Compound; Symmetry; Functional; Remark; Result
Ti₂SnO₆; I4₁/amd, #141; r²SCAN+rVV10; -; "density 4.73 g/cm^3; energy above the convex hull of competing phases 66 meV atom⁻¹; cohesive energy 6.22 eV atom⁻¹"
GaTi₄Se₄S₄; F-43m, #216; HSE06; -; calculated bandgap energy 0.93 eV
CuAuTlP₂; Cmcm, #63; r2SCAN; -; magnetic moment per atom 0.00 Bohr magnetons per atom
Ti3TaNi12; P-6m2; r2SCAN; -; "density 9.24 g/cm^3; energy above the convex hull of competing phases 14 meV atom⁻¹; cohesive energy 5.29 eV atom⁻¹; D(E_F) 0.25 per eV per atom"
Sr₂Sc₅In₃O₂; I4/mmm, #139; r2SCAN; -; ΔE_f -1.43 eV atom⁻¹
(2-11) MgV₃O₆ surface; P1, #1; r²SCAN+U; -; "adsorption energy of H₂O at a cation site -1.28 eV; adsorption energy of NH₃ at a cation site -1.18 eV; ΔΔE_ads(H₂O − NH₃) at a metal/metalloid ion site -0.10 eV"
Sr3IrO6; R-3; r²SCAN+rVV10; -; ΔE_f -2.31 eV atom⁻¹
(100) AcGaO₃ surface; Imma, #74; r2SCAN; -; specific surface energy 1.42 J/m2
Cs₂NdTbTe₄; P2/m, #10; HSE06; 4f levels left out; "calculated minimum direct band gap 1.93 eV; calculated E_g^SOC 1.63 eV"
Pb15Zr16O45(TeO3); P1; a calculation of effective masses (r²SCAN on HSE06's structure, without spin-orbit coupling); -; "minimum directional electron effective mass 0.40 m0; m*_e along the heaviest axis 0.56 m0; electron DOS mass 0.45 m0; energy of the next band above the CBM at the same k-point, relative to the CBM 0.11 eV; smallest vertical gap to the next band up among states near the conduction band edge 0.10 eV; energy of the lowest opposite-spin conduction state above the conduction band minimum 0.00 eV"
KSnAs; P-3m1; r²SCAN+rVV10; -; bulk modulus B 31 GPa
BaPbAlTaO₆; F-43m, #216; r2SCAN; -; ΔE_f -2.87 eV atom⁻¹
CsTa₅W₄Si₁₈N₃₆; P-6, #174; PBEsol; -; "density 5.36 g/cm^3; energy above the convex hull of competing phases 17 meV atom⁻¹; D(E_F) 0.15 per eV per atom"
Lu₂O₂Se (lutetium oxyselenide); P6₃/mmc, #194; r²SCAN+rVV10; -; mean atomic volume 16.0 Å3/atom
(0001) Mo₃N₃H surface; P-3m1, #164; r2SCAN; -; specific surface energy 0.20 J/m2
KW₂O₄F₅; P2/c, #13; HSE06+D3; -; "calculated minimum direct band gap 5.34 eV; calculated E_g^SOC 4.40 eV; density 5.48 g/cm^3; energy above the convex hull of competing phases 18 meV atom⁻¹"